Computed values

[DFT (PBEsol)] ordered Cd0.5Hg0.5C2N2Se1.5S0.5 (space group P1): shear modulus (VRH average) = 2.63 GPa, E_Hill = 6.75 GPa, maximum phonon frequency at Γ (simulation cell) = 2156 cm^-1, CdHgC4N4Se4–CdHgC4N4S4 mixing energy (I-4 endmembers as reference) = -0.090 meV atom⁻¹, isotropic Poisson ratio (VRH) = 0.282, longitudinal sound speed in the polycrystalline material = 1.566 km/s